Computed values

HgTlF2 (space group P-1) / r²SCAN+rVV10 / density 9.33 g/cm3 / E_coh 2.82 eV per atom
SnPt2Gd (space group P6_3/mmc) / DFT-r2SCAN / density 13.50 g/cm3 / energy above the convex hull of competing phases -25 meV/atom / E_coh 5.69 eV per atom / DOS at the Fermi level 0.45 per eV per atom